Computed values

When an O atom (bonded to 2 H, and to Rh of the surface) of intact adsorbed H2O on bare Rh(111) (coverage 1.01 per nm²) is calculated with PBEsol ΔSCF on r²SCAN+rVV10 geometries (remark: not checked against measurements), the work-function-corrected O 1s binding energy shift vs. O with 2 bonded H neighbours in H2O vapour (Φ of the adsorbate-free surface added) is -1.61 eV. When Al_Hf in baddeleyite-type hafnium oxide (charge -1, atom: O with 3 Hf at 2.05 to 2.10 Å, 2.8 Å from the defect) is calculated with HSE06 ΔSCF on r²SCAN geometries (remark: such values missed their lab check), the O 1s binding energy shift with respect to the corresponding site in the pristine bulk is -0.90 eV and the O 1s core-level shift with respect to the site-averaged pristine bulk value is -0.64 eV.